Relaxed structures from a DFT study of interstitial In near the interface of amorphous HfO2 on amorphous InGaZn4O7

They can include metastable forms and reference structures, such as a clean host or a free molecule. Learned potentials proposed many of the starting structures, and made any amorphous part.

A periodic cell (Ga22Hf80In23O314Zn88, charge +3), relaxed in HSE06:
527
Lattice="11 11 0 -11 11 0 0 0 26.5684" pbc="T T T"
O 4.399 8.611 0.104
O -6.609 8.54 0.171
O -0.049 7.089 0.54
O 2.965 17.412 0.615
O -0.033 18.112 0.581
O 2.955 6.464 0.655
In 1.471 13.517 0.838
In 1.523 2.463 0.863
O 6.788 8.935 0.893
O -1.275 9.472 0.88
O -1.279 20.482 0.866
O -4.244 8.924 0.973
Zn 0.147 10.787 1.043
Zn 0.198 21.747 1.031
Zn -3.651 7.07 1.095
Zn -3.651 18.068 1.114
O -4.826 5.525 1.302
O 1.899 9.977 1.322
O -4.815 16.515 1.332
O 1.33 4.436 1.435
Zn -8.151 8.32 1.443
Zn 2.878 8.36 1.425
Zn -5.078 12.739 1.428
Zn 5.926 12.775 1.418
O 5.196 10.961 1.473
O 1.274 15.46 1.481
O -9.152 9.908 1.588
In -3.014 10.455 1.589
In 7.989 10.482 1.558
O -5.845 10.932 1.565
O -0.104 1.554 1.999
Zn 4.437 6.005 1.959
O -0.13 12.561 2.013
Zn 4.426 17.003 1.975
Zn 3.344 11.069 2.08
Zn -0.832 7.884 2.169
Zn -7.686 11.005 2.226
Zn -0.812 18.913 2.205
O -3.175 12.378 2.293
O 7.841 12.411 2.254
O 2.633 12.85 2.443
Zn 5.539 9.139 2.483
O -8.349 12.825 2.488
O -5.61 14.197 2.542
Zn -5.47 9.099 2.568
O 5.408 14.208 2.572
Ga -1.673 2.329 2.74
O -2.091 4.089 2.67
Zn -4.072 4.34 2.683
O -2.11 15.075 2.688
Zn -4.092 15.322 2.722
O -2.562 7.205 2.787
Ga -1.697 13.319 2.762
O -2.556 18.21 2.777
O -6.794 7.771 2.896
O 4.234 7.794 2.854
Zn 1.504 5.145 3.179
Zn 1.485 16.151 3.219
O 3.48 5.391 3.588
O 0.132 6.474 3.634
O -3.953 9.922 3.622
O 7.059 9.937 3.557
O 3.464 16.383 3.61
Zn 0.998 1.806 3.719
Zn 0.994 12.811 3.699
In -7.236 14.192 3.731
In 3.745 14.182 3.716
O 0.12 17.471 3.686
O -0.747 9.141 3.932
O 4.007 10.579 3.939
O -0.753 20.138 3.927
In -1.935 5.656 4.106
O -7.01 10.554 4.083
In -1.951 16.663 4.111
O 1.746 3.5 4.411
Zn -2.787 8.598 4.403
Zn 8.205 8.625 4.386
Zn -5.211 11.219 4.415
Zn 5.798 11.198 4.403
O 1.736 14.488 4.423
O -1.035 1.852 4.487
O -1.049 12.822 4.496
O -3.891 4.854 4.607
Ga 3.639 7.021 4.581
O 2.205 8.344 4.566
O -3.893 15.83 4.639
Ga 3.587 18.01 4.622
O 2.171 19.333 4.617
Ga 0.424 7.92 4.745
Zn -0.895 10.902 4.743
Zn 10.129 10.908 4.744
Ga 0.387 18.927 4.792
O -5.934 13.063 5.026
O 5.037 13.066 5.028
Ga 2.771 10.031 5.107
O -9.754 11.273 5.11
O 1.295 11.28 5.071
Ga -8.288 10.007 5.211
Zn 6.384 14.35 5.488
Zn -4.575 14.327 5.565
O -2.726 18.168 5.648
O -2.722 7.148 5.684
O -5.96 7.376 5.705
O 5.065 7.382 5.685
Zn 1.068 4.651 5.872
O -0.94 4.935 5.85
Zn 1.039 15.662 5.875
O -0.964 15.926 5.855
Zn -4.485 6.132 6.034
Zn -1.422 3.031 6.089
Zn -1.433 14.025 6.071
Zn -4.482 17.123 6.066
O 2.405 6.069 6.17
O -2.086 10.369 6.2
O 8.935 10.405 6.17
O 2.384 17.064 6.223
O 6.043 10.85 6.394
O -5.003 10.857 6.455
O 0.12 7.877 6.55
Ga 1.214 12.319 6.62
O 0.07 18.911 6.599
Ga 1.155 1.333 6.655
Zn -5.664 8.986 6.718
Zn -6.374 12.35 6.75
Zn 5.378 8.953 6.8
O 3.364 9.537 6.816
Zn 4.719 12.318 6.766
O -3.187 13.351 6.766
O 7.781 13.417 6.756
O 0.47 2.997 6.928
O -7.729 9.452 6.921
Ga -3.315 11.484 6.948
O 0.462 13.947 6.879
O -5.673 15.489 6.865
O 5.389 15.528 6.895
Ga 7.714 11.497 6.971
In -1.514 6.508 7.298
Zn -0.704 9.5 7.324
In -1.569 17.558 7.294
Zn 2.117 7.666 7.415
O -8.173 12.087 7.361
O 2.887 12.149 7.378
Zn -0.787 20.554 7.442
Zn 3.69 5.305 7.456
Zn 3.705 16.29 7.451
Zn 1.965 18.666 7.539
O 0.169 11.233 7.69
O 0.095 0.32 7.762
O -3.429 16.57 7.981
O -3.331 5.5 8.065
O -4.613 8.352 8.337
O 6.299 8.404 8.44
Ga 2.78 10.493 8.409
In 6.602 14.647 8.423
Ga -8.364 10.473 8.496
O 5.25 13.031 8.52
O -5.88 13.083 8.501
In -4.623 14.777 8.541
Zn 0.593 14.852 8.64
Zn 0.631 3.953 8.712
O 3.533 6.903 8.724
O 1.636 9.07 8.735
O -0.344 16.544 8.678
O -0.332 5.628 8.789
O -1.449 8.319 8.779
O -3.318 11.269 8.847
O 7.718 11.284 8.792
O 3.432 17.862 8.813
O -1.585 19.386 8.834
O 2.584 4.221 8.894
O 2.546 15.115 8.851
O 1.427 20.102 8.859
Zn -7.759 13.405 9.238
Zn 3.331 13.363 9.204
Zn -6.449 8.356 9.358
Ga 0.298 11.801 9.439
Ga 0.276 0.993 9.475
Zn -5.255 11.556 9.456
In -4.341 6.425 9.601
In -3.12 9.26 9.556
O -6.812 10.246 9.57
O 4.245 10.285 9.602
Zn 5.807 11.511 9.571
In -4.293 17.568 9.578
Zn 4.562 8.345 9.674
O -0.421 13.466 9.658
O -0.289 2.666 9.822
O -8.922 11.804 9.823
O 2.075 11.763 9.8
Zn -2.336 12.736 9.82
In 7.749 9.378 9.882
O 5.265 15.876 10.027
O -5.689 15.983 10.055
In 0.284 8.947 10.222
O -0.825 10.643 10.316
O -3.608 14.16 10.301
In 3.244 5.654 10.418
In 3.196 16.453 10.404
Ga -0.766 17.026 10.356
In -0.008 20.038 10.388
Ga -0.849 6.019 10.475
O 10.159 10.992 10.472
Zn 8.206 12.407 10.505
O 7.331 14.19 10.453
O -5.182 7.877 10.777
O -2.575 17.232 10.831
O 6.236 8.075 10.946
O -2.674 6.288 10.954
O 6.905 11.033 11.146
O 3.988 13.135 11.068
O 0.515 18.126 11.096
O 0.311 7.225 11.248
O -7.275 13.37 11.177
O -5.086 11.532 11.34
Zn 5.489 14.368 11.372
O 3.706 7.485 11.486
In 3.454 11.013 11.521
Zn -2.622 15.378 11.476
O -2.879 9.18 11.626
In -7.395 11.112 11.568
O -0.652 15.607 11.615
O -1.942 19.994 11.553
Zn -0.449 2.73 11.747
Zn -2.707 4.395 11.696
O -0.724 4.661 11.737
Zn -0.302 13.71 11.684
Zn -5.999 14.714 11.712
O -1.94 12.608 11.755
O -9.311 9.869 11.938
O 1.667 9.903 11.877
O 2.133 15.561 12.023
O 2.172 4.894 12.085
O 3.569 17.742 12.084
Zn -1.634 10.703 12.188
Zn 2.156 19.067 12.206
Zn 2.297 2.906 12.317
Zn 2.061 8.063 12.259
Zn 9.494 10.765 12.326
Ga -5.946 7.704 12.436
O 8.966 12.685 12.392
Zn -4.462 10.039 12.483
In -3.877 12.846 12.457
Zn 2.606 13.654 12.451
Zn -2.634 18.496 12.508
Ga 5.198 7.964 12.582
Zn -2.819 7.471 12.683
O -6.294 9.489 12.749
O 4.808 9.819 12.695
Zn 0.454 16.771 12.801
O 4.894 5.195 12.915
O 0.755 1.957 13.02
Zn 6.482 10.844 13.039
O 0.809 12.919 13
Zn 0.441 5.618 13.063
O 5.009 14.988 13.204
O -3.134 14.803 13.286
O 6.692 7.149 13.437
O 3.603 11.986 13.445
O -4.643 6.996 13.49
O -5.498 13.552 13.465
O -2.915 4.22 13.627
Zn 1.074 10.89 13.62
O -3.323 11.186 13.577
O -7.682 11.65 13.614
Zn 3.269 16.067 13.604
Zn -9.691 10.98 13.718
O -1.203 17.826 13.723
Zn 3.251 5.083 13.841
O 1.4 7.226 13.808
O -0.734 10.011 13.757
O 1.49 18.166 13.784
O 6.536 12.694 13.904
Zn -4.503 16.145 13.891
O -1.556 6.841 14.012
Ga 8.255 13.384 13.996
O -0.787 21.141 13.991
Zn -4.662 5.051 14.072
Zn -0.004 19.381 14.217
O 2.659 3.201 14.312
O 7.253 9.598 14.366
Zn -0.266 8.237 14.481
O 2.725 14.173 14.462
O 4.532 8.074 14.603
Zn -7.094 10.04 14.633
Zn 4.069 10.306 14.576
O -0.144 4.519 14.658
Hf 4.692 13.274 14.658
Ga -2.235 14.267 14.796
O 2.198 9.734 14.88
Hf -6.722 13.12 14.879
O -0.66 15.31 14.929
Hf 0.714 2.699 15.012
O -6.737 8.126 15.013
Hf 0.826 13.665 15.023
O -3.354 8.902 15.128
O -9.104 9.508 15.075
O -1.393 1.999 15.25
Hf -2.273 10.539 15.219
Hf -1.838 5.335 15.382
Hf 2.619 7.746 15.427
O -1.421 12.751 15.419
O 3.006 16.659 15.449
Hf 6.525 7.784 15.458
Hf 8.849 10.062 15.505
O 1.004 11.826 15.545
O 2.881 5.77 15.599
O -9.883 11.87 15.632
O -3.56 16.794 15.564
Hf -1.464 17.133 15.632
O -3.883 5.934 15.717
Hf -4.87 7.725 15.679
Hf 2.36 18.541 15.668
O 4.823 11.674 15.971
O -2.412 19.061 15.976
O -6.359 11.487 16.081
O -6.259 14.711 16.099
O 4.998 14.751 16.052
O 0.293 18.243 16.105
O -2.915 3.81 16.276
O 0.748 7.894 16.263
O -3.287 14.42 16.281
O 7.737 11.476 16.418
O -0.864 9.705 16.463
O -3.539 11.51 16.483
O -0.528 20.659 16.676
O 1.615 3.363 16.78
Hf 1.289 10.292 16.834
O 1.577 14.342 16.793
O 5.397 6.585 16.875
O 6.008 9.108 16.933
Hf -9.648 10.435 17.043
Hf 3.267 15.527 17.121
Hf 3.192 4.637 17.224
O -1.31 6.114 17.189
O -5.819 6.52 17.204
O 2.98 8.836 17.166
O -5.178 9.014 17.208
Hf 8.745 13.119 17.264
Hf -4.544 15.744 17.335
Hf -4.511 4.716 17.441
O -8.395 8.732 17.39
Hf -2.384 12.955 17.517
Hf 5.944 11.07 17.584
Hf -0.624 7.943 17.703
Hf -5.186 11.001 17.658
O -1.252 17.02 17.679
Hf -0.532 18.931 17.938
O 1.999 11.712 17.993
O -0.863 3.521 18.136
Hf 4.532 7.944 18.132
O -0.736 0.988 18.165
O -8.942 11.886 18.182
O -0.749 11.863 18.164
O 2.764 17.176 18.196
O -0.921 14.336 18.261
O 3.039 6.318 18.43
Hf -6.736 7.894 18.418
O 7.24 13.911 18.373
Hf 0.875 2.393 18.543
Hf 0.882 13.255 18.478
O 4.785 15.216 18.506
O -6.159 15.308 18.482
O 0.363 9.522 18.691
O -3.485 14.247 18.722
O -3.603 16.878 18.73
O -3.445 5.818 18.792
O -2.246 8.699 18.788
O -2.189 19.689 18.847
O 4.836 9.897 18.88
O 7.598 11.357 18.884
O -3.357 11.548 18.91
O 0.377 20.598 18.905
O -6.419 9.935 18.98
O 2.298 3.887 19.169
O -5.819 12.519 19.207
O 5.138 12.473 19.192
O 2.298 14.758 19.153
Hf -1.635 5.052 19.269
O 0.417 7.041 19.317
Hf -1.972 15.783 19.301
O 0.555 18.179 19.526
Hf -1.544 10.589 19.583
Hf 9.453 10.617 19.592
O 5.584 7.493 19.831
O -5.331 7.526 19.873
Hf 4.152 14.182 20.104
Hf -6.773 14.273 20.078
Hf 1.831 16.643 20.051
Hf 1.843 5.71 20.174
Hf 7.634 7.739 20.223
Hf -3.323 7.786 20.274
Hf 7.177 12.97 20.303
Hf 1.131 8.817 20.429
O 3.004 18.624 20.416
O 0.574 2.111 20.548
O -2.44 3.681 20.48
O 2.467 10.312 20.537
Hf 4.422 10.941 20.509
O 0.786 12.946 20.48
O -8.592 10.466 20.642
Hf -6.651 11.045 20.566
Hf -3.765 13 20.56
O -0.108 15.695 20.599
Hf 1.192 19.867 20.639
O -0.1 4.792 20.698
O 2.713 7.562 20.82
O -1.877 12.249 20.781
O 9 12.173 20.771
O -2.056 17.406 20.775
O -2.019 6.479 20.906
O -2.449 14.728 21.007
O -0.069 10.368 21.101
O -7.644 12.77 21.148
O 5.865 14.385 21.11
O -5.123 14.472 21.126
O 3.502 15.935 21.148
O 3.537 4.955 21.216
O -2.52 9.523 21.18
O 8.37 9.519 21.225
O 3.417 12.603 21.236
O -0.122 21.41 21.172
O -4.79 11.413 21.371
O 6.22 11.472 21.381
Hf -1.061 2.754 21.647
Hf -0.729 13.747 21.567
Hf 4.71 7.381 21.706
Hf -6.273 7.482 21.715
O 4.755 9.443 21.876
Hf 1.669 11.668 21.888
Hf -9.415 11.891 21.854
O -6.357 9.513 21.966
O 0.006 7.986 22.062
O 6.75 7.957 22.126
O -4.262 8.101 22.185
O 1.376 16.973 22.218
O -0.146 18.944 22.152
Hf -0.856 16.864 22.34
O 1.403 5.871 22.36
Hf -0.795 5.95 22.496
O -5.191 5.925 22.583
O 5.714 5.883 22.678
Hf 6.632 10.009 22.704
O 7.867 13.535 22.663
O -3.532 13.264 22.775
O -9.362 9.539 22.919
Hf -1.14 9.827 22.852
Hf -4.539 10.092 22.865
O -0.109 12.207 22.904
O 1.707 14.263 22.908
Hf 6.534 15.083 22.945
Hf -1.103 20.836 22.906
O -0.15 1.194 23.003
O 1.745 3.12 22.977
O 1.72 9.723 23.019
Hf -4.404 15.084 22.983
Hf 2.936 15.697 23.112
O -0.68 3.983 23.212
Hf 2.945 4.587 23.164
O -0.686 14.959 23.203
O 3.521 18.174 23.314
O -2.719 5.48 23.421
O 3.608 7.301 23.407
Hf 1.597 7.697 23.442
O -2.725 16.535 23.353
O 8.302 10.916 23.519
O -2.742 10.815 23.588
O 4.599 14.525 23.613
Hf 1.449 18.596 23.565
O -2.106 8.191 23.734
O -8.469 11.849 23.696
O -6.354 14.466 23.663
O 2.339 12.007 23.833
O -2.229 19.337 23.865
Hf -3.882 7.074 24.075
Hf -3.893 18.072 24.116
O 5.745 11.604 24.196
O -5.316 11.482 24.265
O -0.006 6.716 24.467
O 6.057 8.882 24.467
Hf 0.568 13.45 24.499
O -0.111 17.664 24.548
Hf 0.488 2.473 24.561
O -5.023 8.812 24.554
Hf 7.731 12.5 24.648
O -0.213 9.671 24.719
Hf -3.26 12.49 24.699
O -0.15 20.593 24.735
Hf 4.076 12.893 24.84
O 2.369 16.709 24.814
Zn -1.881 4.152 24.894
O 2.493 5.62 24.859
Hf -9.114 10.392 24.925
Hf -6.92 12.849 24.865
O 7.169 14.573 24.929
Zn -1.802 15.146 24.92
O -1.448 13.052 25.038
O -3.716 14.628 24.975
O -1.485 2.117 25.137
Hf 1.868 10.405 25.059
O -5.397 6.072 25.204
O 5.618 6.109 25.282
O 2.125 8.367 25.287
O 2.217 19.408 25.278
Hf -7.079 7.127 25.455
Hf 3.921 7.13 25.482
O 2.407 2.845 25.583
Hf -1.114 8.08 25.631
O 2.422 13.928 25.586
O -0.023 4.116 25.741
O 3.698 11.029 25.733
Hf -1.18 19.077 25.691
O -7.358 11.005 25.824
O -0.002 15.05 25.773
O -2.804 7.027 25.89
O -2.799 17.922 25.913
Hf 5.577 10.165 26.044
O -10.159 11.833 25.996
O 0.828 11.888 26.047
Hf -5.481 10.128 26.148
O -3.737 11.313 26.328
O 7.312 11.338 26.277
O -5.767 13.541 26.321
Zn -5.032 15.385 26.273
Zn 5.909 15.386 26.25
Hf 1.113 5.632 26.396
O 5.145 13.574 26.351
Hf 1.075 16.623 26.424
